Simulation summary

| Crystal | Symmetry | Functional | Result |
|---|---|---|---|
| Sc₂CuSi | #11 | r²SCAN+rVV10 | crystal elongation from the Wulff construction 1.08; flatness of the equilibrium crystal shape 1.03; Wulff area fraction of the main facet family 28 %; weighted surface energy γ̄ (Wulff shape) 1.502 J/m²; E_f of a 5 nm nanoparticle -0.362 eV per atom; sphericity (Wulff construction) 0.91 |
| LaSc₂Te₄ | #63 | r²SCAN+rVV10 | crystal elongation from the Wulff construction 1.03; flatness of the equilibrium crystal shape 1.003; Wulff area fraction of the main facet family 34 %; weighted surface energy γ̄ (Wulff shape) 0.62 J/m²; E_f of a 5 nm nanoparticle -1.423 eV per atom; sphericity (Wulff construction) 0.92 |
| Zr₃AlN | #63 | r²SCAN+rVV10 | crystal elongation from the Wulff construction 1; flatness of the equilibrium crystal shape 1.05; Wulff area fraction of the main facet family 26.1 %; weighted surface energy γ̄ (Wulff shape) 2.20 J/m²; E_f of a 5 nm nanoparticle -0.824 eV per atom; sphericity (Wulff construction) 0.95 |
| BaHfN2 | P4/nmm | r²SCAN+rVV10 | crystal elongation from the Wulff construction 1; flatness of the equilibrium crystal shape 1.73; Wulff area fraction of the main facet family 43 %; weighted surface energy γ̄ (Wulff shape) 1.12 J/m²; E_f of a 5 nm nanoparticle -1.468 eV per atom; sphericity (Wulff construction) 0.86 |
| TiAl3-type TaGa₃ | - | r²SCAN | crystal elongation from the Wulff construction 1.08; flatness of the equilibrium crystal shape 1; Wulff area fraction of the main facet family 48.1 %; weighted surface energy γ̄ (Wulff shape) 1.29 J/m²; E_f of a 5 nm nanoparticle -0.043 eV per atom; sphericity (Wulff construction) 0.94 |
| Ba₆Cd₂In | #69 | r²SCAN | crystal elongation from the Wulff construction 1.03; flatness of the equilibrium crystal shape 1.544; Wulff area fraction of the main facet family 38 %; weighted surface energy γ̄ (Wulff shape) 0.34 J/m²; E_f of a 5 nm nanoparticle -0.176 eV per atom; sphericity (Wulff construction) 0.86 |
| HfNbC₂ | #166 | r²SCAN | crystal elongation from the Wulff construction 1; flatness of the equilibrium crystal shape 1; Wulff area fraction of the main facet family 100 %; weighted surface energy γ̄ (Wulff shape) 1.67 J/m²; E_f of a 5 nm nanoparticle -0.697 eV per atom; sphericity (Wulff construction) 0.81 |
| CsSc₃Te₄ | #194 | r²SCAN | crystal elongation from the Wulff construction 1; flatness of the equilibrium crystal shape 1.223; Wulff area fraction of the main facet family 34 %; weighted surface energy γ̄ (Wulff shape) 0.43 J/m²; E_f of a 5 nm nanoparticle -1.261 eV per atom; sphericity (Wulff construction) 0.91 |
| Nb6Si5 | Ibam | r²SCAN | crystal elongation from the Wulff construction 1.04; flatness of the equilibrium crystal shape 1.08; Wulff area fraction of the main facet family 19.2 %; weighted surface energy γ̄ (Wulff shape) 2.13 J/m²; E_f of a 5 nm nanoparticle -0.372 eV per atom; sphericity (Wulff construction) 0.97 |
| CuZnF₅ | #14 | r²SCAN | crystal elongation from the Wulff construction 1.13 |
| Hf₂VAl₃ | #166 | r²SCAN | crystal elongation from the Wulff construction 1.11; flatness of the equilibrium crystal shape 1; weighted surface energy γ̄ (Wulff shape) 2.09 J/m²; E_f of a 5 nm nanoparticle -0.209 eV per atom; sphericity (Wulff construction) 0.97 |
| Li₂Rh₂C | #123 | r²SCAN+rVV10 | crystal elongation from the Wulff construction 1; flatness of the equilibrium crystal shape 1.68; Wulff area fraction of the main facet family 34 %; weighted surface energy γ̄ (Wulff shape) 1.60 J/m²; E_f of a 5 nm nanoparticle 0.020 eV per atom; sphericity (Wulff construction) 0.91 |
| CoZn₃ | #139 | r²SCAN | crystal elongation from the Wulff construction 1; flatness of the equilibrium crystal shape 1.01; Wulff area fraction of the main facet family 41 %; weighted surface energy γ̄ (Wulff shape) 1.42 J/m²; E_f of a 5 nm nanoparticle 0.110 eV per atom; sphericity (Wulff construction) 0.95 |
| TiMnGe | #189 | r²SCAN | crystal elongation from the Wulff construction 1; flatness of the equilibrium crystal shape 1.08; weighted surface energy γ̄ (Wulff shape) 1.772 J/m²; E_f of a 5 nm nanoparticle -0.369 eV per atom; sphericity (Wulff construction) 0.95 |
| Sr₂HfO₄ | #138 | r²SCAN | crystal elongation from the Wulff construction 1; flatness of the equilibrium crystal shape 1.15; Wulff area fraction of the main facet family 34 %; weighted surface energy γ̄ (Wulff shape) 1.05 J/m²; E_f of a 5 nm nanoparticle -3.312 eV per atom; sphericity (Wulff construction) 0.89 |
| MnCo₅Ga₄ | #123 | r²SCAN | crystal elongation from the Wulff construction 1.01; flatness of the equilibrium crystal shape 1; weighted surface energy γ̄ (Wulff shape) 1.793 J/m²; E_f of a 5 nm nanoparticle -0.023 eV per atom |